First-principles data

crystal; space group; case; theory; remark; substitution energy E_sub [eV]
Mo2CrMn3; R-3m, No. 166; Ni substitutional on Cr, substitution level 1/4; optPBE-vdW; doubtful: it includes the strain energy of another functional's geometry; 0.01